[r²SCAN+rVV10] Sr-doped monoclinic HfO₂ (P21/c) with Sr on 3.12% of cation sites and charge-compensating vacancies on 1.56% of O sites, film constrained in plane to the (111) net of the polar phase, biaxially strained by -2%, own lowest-energy orientation, alloy modeled by one Hf₃₁SrO₆₃ SQS (remark: the monoclinic phase is strongly distorted): mean Sr charge state from Bader partitioning, positive for electron loss = 1.59 e, mean Hf charge state from Bader partitioning, positive for electron loss = 2.72 e, mean O charge state from Bader partitioning, positive for electron loss = -1.36 e
[r²SCAN+rVV10] Sr-doped monoclinic Hf₀.₅Zr₀.₅O₂ (P21/c) with Sr on 3.12% of cation sites and charge-compensating vacancies on 1.56% of O sites, film constrained in plane to the (001) net of the polar phase, biaxially strained by +1%, own lowest-energy orientation, alloy modeled by one Zr₁₆Hf₁₅SrO₆₃ SQS: mean Sr charge state from Bader partitioning, positive for electron loss = 1.59 e, mean Hf charge state from Bader partitioning, positive for electron loss = 2.72 e, mean Zr charge state from Bader partitioning, positive for electron loss = 2.68 e, mean O charge state from Bader partitioning, positive for electron loss = -1.35 e